[HISS] C on O's site with added H near the interface of amorphous HfO2 on amorphous InGaZn4O7, 6.2 Å into the amorphous InGaZn4O7 from interface 1 (remark: one site in one model; one charge is only metastable; the glass itself may hold the carrier; includes a wider rearrangement of the stack; an unsure charge correction; the same calculation in HSE06 missed its lab check): thermodynamic transition level ε(+7/+5) relative to the valence band maximum of amorphous InGaZn4O7 = 3.75 eV